First-principles data

r²SCAN+rVV10 run on one F atom on freestanding graphene with an SW defect (remark: bonds of the sheet break open; the atom probably desorbs more easily than it passes) finished: zero-point correction to the barrier to pass through the sheet from where it lands = 0.02 eV